Crystal	Space group	Method	Density [g/cm³]	Mean distance to the nearest neighbour [Å]	Lattice constant a [Å]	Lattice constant c [Å]	Mean distance from the Sb site to its 6 nearest neighbours [Å]	experiment
tetragonal NaSbO3 (sodium antimonate)	P4/mbm	GGA-PBEsol	5.476	2.075	5.427	3.969	1.984	NaSbO3 (R-3): density 4.8 g/cm³ (powder, commercial grade, about 95% pure)